Simulation summary

Q: What does r2SCAN+rVV10 give for a rearranged form of hydroxylated tetragonal SrTiO3(001), SrO-ended, with OH that bridge two Sr and lattice OH, after adsorbing 6.6 HF per nm² (1.21 nm² cell) (remark: a rebuilt layer, which a real surface needn't reach)?
A: The mean net atomic charge (Bader) of added F with 2 Sr neighbours is -0.83 e and the d_F-Sr (avg.), added F bound to 2 Sr is 2.495 Å.